Computed values

With GGA-PBEsol, we obtain for lanthanum indium gold oxide (LaIn₂AuO₆) (space group P1̄, no. 2) a lowest zone-centre optic mode frequency (negative when imaginary) of 89.07 cm^-1, a relative permittivity εr (electronic contribution, averaged over directions) of 5.536 and a static refractive index n(0) averaged over directions of 2.353.

Calculations on barium magnesium oxide (BaMgO₂) (space group Pnma, no. 62) with GGA-PBEsol yield a lowest zone-centre optic mode frequency (negative when imaginary) of 18.42 cm^-1, a relative permittivity εr (electronic contribution, averaged over directions) of 3.925, a direction-averaged lattice contribution to the thermal conductivity at 300 K of 5.277 W/m-K, a κl,avg (300 K, no isotope scattering) of 5.329 W/m-K and a static refractive index n(0) averaged over directions of 1.981.

Calculations on Ti4WGa3 (space group P4/mmm) with GGA-PBEsol yield a lowest zone-centre optic mode frequency (negative when imaginary) of 96.91 cm^-1.

With GGA-PBEsol, we obtain for ScAlN2 (space group P4/mmm) (+0.8% biaxial strain in the (001) plane) a lowest zone-centre optic mode frequency (negative when imaginary) of 171.1 cm^-1.